HISS gives Hf4C3O in Cmmm a calculated band gap of 0.00 eV.